## RuAg₂TlCl₈ [P2/m, no. 10]
r2SCAN+rVV10 results
electron effective mass: 15.00 mₑ

## Zn₂RuLa [Pnma, no. 62], 99Ru Mössbauer spectrum
r²SCAN results
isomeric shift of ruthenium referred to Ru metal: -0.22 mm/s
nuclear quadrupole coupling constant of ruthenium: 1.33 mm/s
V_zz(Ru): 17.1 ×10²¹ V/m²
η of the EFG at Ru: 0.26